Within r²SCAN, Zn₄AgMg (space group F4̄3m, no. 216) is found to have a shear modulus of 45.6 GPa, a Young's modulus of 117 GPa, a Poisson ratio of 0.28, a density of 7.08 g/cm³, a hydrostatic bulk modulus of 88.3 GPa and a universal anisotropy index of 0.29.
Within r²SCAN, Ga₃Ni₂Co₃ (space group Pm, no. 6) is found to have a volume of 11.8 Å³ per atom.
YLaBa₃S₆ (space group R3̄c, no. 167) was studied in r2SCAN+rVV10, where its quadrupole coupling size (S) equals 2.26 MHz and its highest NQR line (S) equals 1.22 MHz.
Within r²SCAN, Mg5Au6Zn (space group Immm) is found to have a resistivity times mean free path along worst axis of 11.7 ×10⁻¹⁶ Ω m².